DFT results

compound & symmetry & case & functional & result \\
\hline
yttrium lutetium gallium nitride (Y$_{2}$LuGaN) & P4/mmm & - & GGA-PBEsol & in-plane ρ$_{0}$ × λ (⊥ c) 21.56 10⁻¹⁶ Ω m²; c-axis resistivity–mean free path product 22.25 10⁻¹⁶ Ω m²; VRH Poisson's ratio 0.205; polycrystalline longitudinal sound velocity 5.227 km/s; transverse wave speed c$_{T}$ in a polycrystalline solid 3.184 km/s; θ$_{D}$ from elastic constants 385.3 K \\
vanadium germanide (V$_{3}$Ge) & P4/mmm & - & r²SCAN & in-plane ρ$_{0}$ × λ (⊥ c) 9.498 10⁻¹⁶ Ω m²; c-axis resistivity–mean free path product 8.060 10⁻¹⁶ Ω m² \\
TaAgAl & P4/nmm & - & GGA-PBEsol & in-plane ρ$_{0}$ × λ (⊥ c) 9.937 10⁻¹⁶ Ω m²; c-axis resistivity–mean free path product 64.42 10⁻¹⁶ Ω m²; VRH Poisson's ratio 0.331; polycrystalline longitudinal sound velocity 4.418 km/s; transverse wave speed c$_{T}$ in a polycrystalline solid 2.220 km/s; θ$_{D}$ from elastic constants 289.6 K \\
intermetallic Nb$_{2}$MoCu & P4/mmm & - & GGA-PBEsol & in-plane ρ$_{0}$ × λ (⊥ c) 9.047 10⁻¹⁶ Ω m²; c-axis resistivity–mean free path product 7.187 10⁻¹⁶ Ω m² \\
BaZn2AgGe & I4mm & - & GGA-PBEsol & in-plane ρ$_{0}$ × λ (⊥ c) 14.29 10⁻¹⁶ Ω m²; c-axis resistivity–mean free path product 16.76 10⁻¹⁶ Ω m²; VRH Poisson's ratio 0.294; polycrystalline longitudinal sound velocity 3.804 km/s; transverse wave speed c$_{T}$ in a polycrystalline solid 2.056 km/s; θ$_{D}$ from elastic constants 245.6 K \\
intermetallic LaIr$_{3}$Pt$_{2}$ & P6/mmm & - & GGA-PBEsol & in-plane ρ$_{0}$ × λ (⊥ c) 9.532 10⁻¹⁶ Ω m²; c-axis resistivity–mean free path product 10.68 10⁻¹⁶ Ω m²; VRH Poisson's ratio 0.307; polycrystalline longitudinal sound velocity 4.639 km/s; transverse wave speed c$_{T}$ in a polycrystalline solid 2.446 km/s; θ$_{D}$ from elastic constants 312.3 K \\
ordered CuIn$_{0.5}$Ga$_{0.5}$ & P4/mmm & keeping the Ir$_{2}$InGa lattice & GGA-PBEsol & in-plane ρ$_{0}$ × λ (⊥ c) 8.161 10⁻¹⁶ Ω m²; c-axis resistivity–mean free path product 6.475 10⁻¹⁶ Ω m² \\
Pt2Si & I4/mmm & +2% uniaxial strain along [001], other dimensions held & GGA-PBEsol & in-plane ρ$_{0}$ × λ (⊥ c) 16.88 10⁻¹⁶ Ω m²; c-axis resistivity–mean free path product 6.468 10⁻¹⁶ Ω m²; elastic strain energy 5.331 meV atom⁻¹; applied uniaxial stress (σ > 0 for tension) 5.445 GPa \\